Calculated properties

alpha-cristobalite SiO2 (101) surface carrying 4.9 × 10¹⁴ single silanols/cm², band of the bend of OH bonded to Si (mixed with the Si-O stretch of OH bonded to Si; the lower in wavenumber of 2 such; one mode per cell) at the reacting site before the step O-HfCl3* + iPrOH → O-HfCl2(OiPr)* + HCl (earlier: HfCl4 binds at O-H and loses Cl as HCl), simulation cell of 1.6 nm² | r2SCAN+rVV10 (remark: such values missed their lab check in r2SCAN+rVV10) | harmonic wavenumber 874 cm-1
m-hafnium dioxide, (C_{O} + Sn_{Hf}) complex, 3-fold Hf-coordinated O site, mean distance 2.08 Å, total magnetic moment 0 μB for q = +2 and 1 μB for q = +1, metastable configuration for q = +1 | HISS (remark: it has rearranged away from the named sites; one charge is never the lowest (negative U); from an extrapolated curve; such barriers missed their lab check, and real ones can be far lower) | classical capture barrier from the configuration-coordinate curves (electron capture at charge +2) 0.01 eV